Task: estimate the DFT (r2SCAN) result for a $\mathrm{Al_{Zr}}$-$\mathrm{Y_{Zr}}$ pair in ordered Hf$_{0.5}$Zr$_{0.5}$O$_{2}$ (Pc) (polar orthorhombic phase, alternating Hf/Zr (001) layers, charge state 0) (remark: such values missed their lab check, which had only other elements).
Answer: initial-state Hf 4f binding-energy shift from the perfect crystal (one atom 4.6 Å from the defect's centre) -0.02 eV, initial-state Hf 4f binding-energy shift from the perfect crystal (one atom 5.3 Å from the defect's centre) -0.24 eV and initial-state Zr 3d binding-energy shift from the perfect crystal (one atom 5.4 Å from the defect's centre) -0.22 eV

Task: estimate the r2SCAN-D4/SMD//B3LYP-D4 result for the aqueous oxidation of the Si-Si bond of Si(OH)3-SiH2PH2 (a cluster model of phosphorus-doped silicon) by H2O2 (with 3 extra water molecules treated explicitly, 1 mol L⁻¹ etchant, oxidation via a multistep mechanism) (remark: this method missed its lab check; the change with temperature is unreliable).
Answer: log10 of the Eyring rate per bond in s⁻¹ (80 °C, 1 mol/L of etchant) 1.9

Q: What does DFT-PBEsol give for rock salt ZnO with Sn on 4.17% of the cation sites and compensating vacancies on 4.17% of the cation sites (stress-free, one quasi-random Zn44Sn2O48 cell) (remark: the same calculation in r2SCAN+rVV10 missed its lab check)?
A: The energy relative to the wurtzite phase is 140.9 meV per formula unit.

Q: What does PBEsol ΔSCF on HSE06 geometries give for an O atom (bonded to 1 Al at 1.76 Å and 2 In at 2.05 to 2.16 Å; 4.2 Å from the defect's centre; 2.0 Å into the amorphous InGaZnO4 from the interface) at an O vacancy with added 2 Cl (charge 0; 0.9 Å into the amorphous InGaZnO4 from the interface) in a stack of a-Al$_{2}$O$_{3}$/a-InGaZnO$_{4}$ stack (remark: atoms' shifts narrowly missed their lab check; one small model of the interface; includes a wider rearrangement of the stack)?
A: The core-level O 1s binding-energy shift (relative to the mean line inside the amorphous InGaZnO4 without the defect) is -0.59 eV, the initial-state part of the O 1s shift (relative to the mean line inside the amorphous InGaZnO4 without the defect) is -1.03 eV and the final-state (screening) part of the O 1s shift (relative to the mean line inside the amorphous InGaZnO4 without the defect) is 0.44 eV.

Q: What does TASK give for oxygen vacancy near the interface of (0001)-oriented GaN with Al$_{2}$O$_{3}$ (interface 2, GaN (000$\bar{1}$) (N face)/amorphous Al$_{2}$O$_{3}$, d = 1.1 Å into the Al$_{2}$O$_{3}$) (remark: one site in one model; the defect moves or rebonds away from this site; a lower structure may be missing; the same calculation in HSE06 missed its lab check)?
A: The transition level above valence band of GaN (+2/0) is 2.67 eV.

Q: What does RPBE give for F diffusion along the coincidence interface of Cu(111) with Si-terminated 3C-SiC(111) (matched at 13:9 surface cells, rotated by 13.9°, SiC strained by -1.4% and -1.4%) (remark: the same calculation in r2SCAN missed its lab check; an idealized interface)?
A: The segregation energy from its most stable site in bulk Cu (negative if bound) is -2.25 eV.

Task: estimate the r2SCAN molecular dynamics result for the recoil ejection of O from the surface of bare non-crystalline HfO$_{2}$ (momentum imparted along the outward normal to O lying 2.20 Å below the uppermost atom and held to the surface by 4 O-Hf bonds, 1.19 nm² surface cell at 0 K) (remark: not checked against measurements; a learned potential made the glass; from the kinematics of one elastic head-on hit from behind, so not a sputtering threshold).
Answer: minimum He ion energy to give the threshold recoil 17.3 eV, minimum Ne ion energy to give the threshold recoil 11.2 eV, minimum Ar ion energy to give the threshold recoil 13.6 eV, minimum Kr ion energy to give the threshold recoil 20.6 eV, minimum Xe ion energy to give the threshold recoil 28.6 eV and minimum electron energy to give the threshold recoil 75.2 keV

Task: estimate the PBEsol on HSE06 geometries result for $\mathrm{Os_{Mg}}$ in MgO (Fm$\bar{3}$m) (charge +3, spin 3/2, about Oh symmetry, nucleus: O with 1 Os at 1.96 Å and 5 Mg at 2.17 to 2.33 Å, 1.96 Å from the atom with the most spin, mean of 6 alike).
Answer: isotropic ¹⁷O hyperfine coupling a -1.41 MHz, axial ¹⁷O hyperfine coupling b (A∥ = a + 2b) 4.22 MHz, quadrupole coupling eQVzz/h of ¹⁷O -3.56 MHz and net spin on the atom (in its Voronoi cell) 0.161 electrons

Task: estimate the LAK on r2SCAN geometries result for InN (space group P6_3mc) doped with 8.9×10²⁰ cm⁻³ of Sn replacing 2.78% of the In atoms (periodic dopants in the neutral charge state, lattice vectors of the r2SCAN-relaxed undoped host, spin-orbit effects omitted) (remark: not checked against measurements).
Answer: shift of the valence band edge on doping (aligned at the host's cores) -0.034 eV, spectral weight kept by the valence band edge 96 %, share of the valence band edge on Sn 0.2 %, shift of the conduction band edge on doping (aligned at the host's cores) -0.080 eV, spectral weight kept by the conduction band edge 99 % and share of the conduction band edge on Sn 1.6 %

Task: estimate the r2SCAN with half a core hole result for an O atom (of a hydroxyl; neighbours Ga at 1.99 Å (which has 5 O), Zn at 2.25 Å (4 O), In at 2.28 Å (6 O); H at 1.003 Å; 1.0 Å from the defect) at interstitial H (charge +1; as a hydroxyl; nearest metals Zn at 2.3 Å, In at 2.4 Å, Ga at 2.6 Å, In at 2.6 Å and Ga at 2.8 Å) in amorphous indium gallium zinc oxide with an atomic ratio of In:Ga:Zn = 1:2:1 (broadened by 1 eV, energy scale aligned to the experimental peak of ZnO) (remark: such values missed their lab check; a learned potential made the glass).
Answer: onset of the O K-edge absorption (where the cross-section reaches 0.25 Mb) 533.11 eV, centroid of the O K-edge absorption (over 528 to 548 eV) 540.02 eV, peak energy of the O K-edge absorption (1st of 3 peaks) 536.9 eV, peak energy of the O K-edge absorption (2nd of 3 peaks) 539.9 eV and peak energy of the O K-edge absorption (3rd of 3 peaks) 546.6 eV

Task: estimate the rev-vdW-DF2 result for the reaction Ru(dmbd)(CO)3* → Ru(dmbd)(CO)2* + CO* on Al-terminated RuAl(100) precovered with 14.9 Al per nm² (1.61 nm² cell, dmbd: 2,3-dimethylbutadiene) (remark: this method missed its lab check on clean surfaces' barriers; the saddle has no imaginary mode on a rigid slab; the surface itself rearranges; the layer is metastable; the saddle is mainly another motion than the bond's breaking).
Answer: energy of the transition state relative to the gas-phase reactant -1.32 eV and energy of the transition state less that on the clean surface, both relative to the gas -0.76 eV

Q: What does DFT-PBEsol give for the band of the O-H stretch of hydrogen-bonded OH bonded to two Zr (the higher in wavenumber of 2 such; one mode per cell) at the reacting site after the step O-H* + MoO2Cl2 → O-MoO2Cl* + HCl on hydroxylated monoclinic ZrO2(001), with 7.5 bridging OH per nm² (1.1 nm² cell) (remark: the product may have lower forms)?
A: The mean length of the stretching bonds is 1.002 Å.

Q: What does PBEsol on HSE06 geometries give for a $\mathrm{Ti_{In}}$-$\mathrm{Zn_{In}}$ pair in c-In$_{2}$O$_{3}$ (charge +1, spin 1/2, on the In site with 6 O at a mean 2.19 Å and the In site with 6 O at a mean 2.19 Å, about C1 symmetry, nucleus: In with 6 O at 2.15 to 2.19 Å, 2.16 Å from the atom with the most spin) (remark: a lower, rearranged state exists)?
A: The quadrupole coupling eQVzz/h of ¹¹⁵In is -90.6 MHz and the net spin on the atom (in its Voronoi cell) is -0.007 electrons.

Q: What does DFT-PBEsol give for Ruddlesden-Popper Sr$_{4}$Ti$_{3}$O$_{10}$ with 2 La and 2 Na substituting for Sr per 2 formula units (lowest arrangement found, stress-free, space group Pc, the ideal Ruddlesden-Popper cell's axes a ≤ b) (remark: not checked against measurements; the Ruddlesden-Popper cell can't hold tilts that may lower it; its symmetry isn't settled; includes local shifts around the defects)?
A: The mean polar displacement of Ti along a is 0.004 Å, the mean polar displacement of Ti along b is 0.004 Å and the mean polar displacement of Ti along c is 0.036 Å.

Task: estimate the ωB97X-D3(BJ) result for the reactant complex (RC) for the ligand-exchange reaction RuHCl$_{3}$ + BH$_{3}$ → RuH$_{2}$Cl$_{2}$ + BH$_{2}$Cl in the gas phase (2S+1 = 1).
Answer: B-Cl distance (bond that the reaction forms) 3.25 Å and B-Cl Mayer bond order (bond that the reaction forms) 0.00

Q: What does rev-vdW-DF2 give for the band of the O-H stretch of weakly hydrogen-bonded OH bonded to Ga and W (one mode per cell) at the reacting site after the step O-WF5* + H2O → O-WF4(OH)* + HF (earlier: WF6 binds at O-H and loses F as HF) on amorphous InGaZnO4 with 6.9 OH per nm² (1.2 nm² cell) (remark: not checked against measurements; one small patch, and a learned potential made the glass; the product may have lower forms)?
A: The infrared intensity (per cell, field normal to the surface) is 46 km/mol.

Q: What does LAK on r2SCAN geometries give for GaSb (F-43m) with 6.25% of the Ga atoms replaced by Cd (1.1×10²¹ cm⁻³) (without spin-orbit coupling, r2SCAN+rVV10 cell size and shape kept as before doping, periodically spaced neutral dopants) (remark: the same calculation in HSE06 missed its lab check)?
A: The calculated change in the band gap on doping (between the host-like band edges) is -0.048 eV.

Q: What does HSE06 on r2SCAN geometries give for an In atom (bonded to 6 O; to 5 O without the defect; 2.75 Å from the defect) at interstitial H (charge +1; as a hydroxyl; nearest metals Ga at 2.4 Å, In at 2.6 Å, In at 2.8 Å, In at 2.9 Å and Zn at 3.2 Å) in amorphous indium gallium zinc oxide with an atomic ratio of In:Ga:Zn = 10:1:1 (remark: such values missed their lab check, which had only other elements; a learned potential made the glass; includes a lasting rearrangement of the glass)?
A: The quadrupole coupling C_Q of ¹¹⁵In is -253 MHz.

Q: What does G0W0@ωB97X-D3(BJ)//ωB97X-D3(BJ) give for gaseous TiHF2 (name: difluorohydridotitanium) (remark: not checked against measurements)?
A: The binding energy of occupied level 1 (counted from the highest, with levels of like energy grouped) is 9.5 eV, the binding energy of occupied level 2 (counted from the highest, with levels of like energy grouped) is 11.3 eV, the binding energy of occupied level 3 (counted from the highest, with levels of like energy grouped) is 11.5 eV, the binding energy of occupied level 4 (counted from the highest, with levels of like energy grouped) is 15.1 eV, the binding energy of occupied level 5 (counted from the highest, with levels of like energy grouped) is 15.4 eV and the binding energy of occupied level 6 (counted from the highest, with levels of like energy grouped) is 15.8 eV.

Q: What does LAK on r2SCAN geometries give for an In atom (bonded to 6 O; 3.81 Å from the defect) at an O vacancy holding two H (charge 0; as two H on metals; the missing O was bonded to 2 In and 2 Zn; nearest metals In at 2.1 Å, Zn at 2.2 Å, Zn at 2.4 Å, In at 2.8 Å and Zn at 3.0 Å) in a-In-Zn-O (cation ratio In:Zn = 1:2) (remark: such values missed their lab check, which had only other elements; a learned potential made the glass; includes a lasting rearrangement of the glass)?
A: The quadrupole coupling C_Q of ¹¹⁵In is -182 MHz.

Q: What does optB86b-vdW on r2SCAN geometries give for Ge migration by the vacancy mechanism in VN (P-6m2) (on N's site, paired with a vacancy of N, rich limits set by the pure elements or spontaneous vacancies, ignoring other compounds) (remark: the same calculation in r2SCAN missed its lab check; a structure wasn't relaxed in its final electronic state; diffusion in real samples may be far faster)?
A: The activation energy of diffusion with equilibrium vacancies (V-rich) is 4.25 eV and the activation energy of diffusion with equilibrium vacancies (N-rich) is 6.99 eV.

Q: What does PBEsol on HSE06 geometries give for a $\mathrm{O_{C}}$-$\mathrm{Ti_{Si}}$ pair in 4H-SiC (4H polytype, charge -1, spin 1/2, on the hexagonal site of C and the quasi-cubic site of Si, about Cs symmetry, nucleus: Ti with 1 O at 2.04 Å, 3 C at 2.07 to 2.30 Å and 1 Si at 2.61 Å, part of the defect and with the most spin) (remark: not checked against measurements)?
A: The quadrupole coupling eQVzz/h of ⁴⁷Ti is -21.5 MHz.

Q: What does r2SCAN+rVV10 give for wurtzite ZnO with Li on 4.17% of the cation sites and compensating vacancies on 2.08% of the O sites (stress-free, one quasi-random Zn46Li2O47 cell, single domain)?
A: The clamped-ion piezoelectric constant e33 is -0.62 C/m², the internal-strain part of the piezoelectric constant e33 is 1.90 C/m² and the clamped-ion elastic constant C33 is 297 GPa.

Task: estimate the PBE0-D3(BJ)/SMD//B3LYP-D4 result for Ga-Sb bond oxidation in an aqueous medium with Br$_{2}$ as the oxidizing agent (GaSb represented by a Ga(OH)$_{2}$(H$_{2}$O)-SbH$_{2}$ cluster) (with 3 extra water molecules treated explicitly, 1 mol L⁻¹ etchant, oxidation via a multistep mechanism) (remark: this method missed its lab check; in ωB97M-V/SMD it lies below a neighboring minimum, so is no barrier from that side; includes the metal's uptake of water; the metal may hold too few waters).
Answer: Gibbs energy of the third transition state relative to the separated reactants (Ga-Sb breaks, 25 °C) -204.8 kJ/mol

Q: What does HSE06 ΔSCF give for an O atom (bonded to 1 Si at 1.58 Å and 1 In at 2.05 Å with an angle of 130°; 2.7 Å from the defect's centre; 1.7 Å into the amorphous SiO2 from the interface) at an O vacancy with added 2 F (charge 0; at the interface) in a stack of a-SiO$_{2}$/a-InGaZnO$_{4}$ stack (model 2) (remark: atoms' shifts narrowly missed their lab check; one small model of the interface; includes this model's interface dipole)?
A: The core-level O 1s binding-energy shift (relative to the mean line inside the amorphous InGaZnO4 without the defect) is -0.53 eV.

Q: What does rev-vdW-DF2 give for the reaction Sc(N(CH3)2)3* → Sc(CH3NCH2)(N(CH3)2)2* + H* on Al/Sc-terminated Al3Sc(111) precovered with 3.4 N(CH3)2 per nm² (supercell area of 2.03 nm²) (remark: this method missed its lab check on clean surfaces' barriers; the surface itself rearranges; the layer rearranges into a higher form than its reference, and a lower one may exist)?
A: The energy of the transition state relative to the gas-phase reactant is -0.36 eV and the energy of the transition state less that on the clean surface, both relative to the gas is 1.65 eV.

Q: What does r2SCAN+rVV10 give for a capacitor at V = 0 (film: wurtzite Zn$_{0.67}$Mg$_{0.33}$O (0001), both electrodes: HfN (111) with Hf termination) (8 cation planes thick, ordered alloy with zigzag chains of the rarer cation, rock-salt HfN strained to fit the film, single domain, at the interface that the polarization points away from) (remark: not checked against measurements; an interface reacted)?
A: The areal density of contacts from the film's O to the electrode's Hf is 33.0 per nm², the shortest length of contacts from the film's O to the electrode's Hf is 2.11 Å, the mean length of contacts from the film's O to the electrode's Hf is 2.14 Å, the areal density of contacts from the film's Mg to the electrode's Hf is 7.3 per nm², the shortest length of contacts from the film's Mg to the electrode's Hf is 3.61 Å and the mean length of contacts from the film's Mg to the electrode's Hf is 3.61 Å.

Q: What does ωB97M-V/SMD//B3LYP-D4 give for HF$_{2}$⁻ attack on a SiF$_{3}$-OSi(OH)$_{3}$ cluster representing SiO$_{2}$ with Si–O bond rupture in aqueous medium (associative pathway, 6 additional explicit waters, etchant concentration 1 mol/L) (remark: this method missed its lab check)?
A: The Gibbs energy of the reactant complex relative to the separated reactants (25 °C) is 9.1 kJ/mol, the Gibbs energy of the first transition state relative to the separated reactants (Si-F forms, 25 °C) is 18.7 kJ/mol, the Gibbs energy of the first intermediate relative to the separated reactants (adduct, 25 °C) is -26.6 kJ/mol, the Gibbs energy of the second transition state relative to the separated reactants (Si-F forms and H transfer, 25 °C) is -6.1 kJ/mol, the Gibbs energy of the second intermediate relative to the separated reactants (adduct, 25 °C) is -43.4 kJ/mol and the Gibbs energy of the third intermediate relative to the separated reactants (adduct, 25 °C) is -50.6 kJ/mol.

Q: What does DFT (r2SCAN) give for Mg at the Σ5 (310)[001] symmetric tilt grain boundary in fcc Ir (one solute atom per 0.94 nm²) (remark: not checked against measurements)?
A: The free-surface segregation energy from a substitutional site in bulk Ir (negative if bound) (solute left where the cleavage finds it) is -0.72 eV.

Q: What does DFT (r2SCAN) give for N on O's site next to Si on La's site in hexagonal La2O3 (P-3m1) (charge -2, at a 6-fold site of O, C1 but nearly Cs symmetry, local vibrational mode: the highest of 3, mainly a stretch of Si-N) (remark: its lab check passed, but had no case like this)?
A: The isotope shift of the harmonic wavenumber (³⁰Si in place of ²⁸Si at the defect's Si) is -3.3 cm-1 and the isotope shift of the harmonic wavenumber (¹⁵N in place of ¹⁴N at the defect's N) is -15.7 cm-1.

Task: estimate the G0W0@ωB97X-D3(BJ)//ωB97X-D3(BJ) result for gaseous ZrCl3(hmds) (name: (bis(trimethylsilyl)amido)trichlorozirconium) (remark: not checked against measurements).
Answer: binding energy of occupied level 19 (counted from the highest, with levels of like energy grouped) 22.3 eV, binding energy of occupied level 20 (counted from the highest, with levels of like energy grouped) 22.9 eV, binding energy of occupied level 21 (counted from the highest, with levels of like energy grouped) 23.3 eV, binding energy of occupied level 22 (counted from the highest, with levels of like energy grouped) 24.0 eV, binding energy of occupied level 23 (counted from the highest, with levels of like energy grouped) 24.2 eV and binding energy of occupied level 24 (counted from the highest, with levels of like energy grouped) 25.0 eV

Q: What does transition-state theory on ωB97M-V//r2SCAN+rVV10 give for the etch step CH3Cl(g) → CH3 (on 1 P) + Cl (on 1 In) (CH3Cl breaking its C-Cl bond) on clean InP(110) (1.47 nm² supercell) (remark: not checked against measurements)?
A: The log10 of the rate of crossing the barrier in s⁻¹ (from the gas at 1 Torr, per free site, 25 °C) is -2.1, the log10 of the rate of crossing the barrier in s⁻¹ (from the gas at 1 Torr, per free site, 250 °C) is -0.4, the log10 of the rate of crossing the barrier in s⁻¹ (from the gas at 1 Torr, per free site, 600 °C) is 0.8, the log10 of the rate constant of crossing the barrier in s⁻¹ (from the adsorbed state, 25 °C) is -1.1, the log10 of the rate constant of crossing the barrier in s⁻¹ (from the adsorbed state, 250 °C) is 4.6 and the log10 of the rate constant of crossing the barrier in s⁻¹ (from the adsorbed state, 600 °C) is 7.7.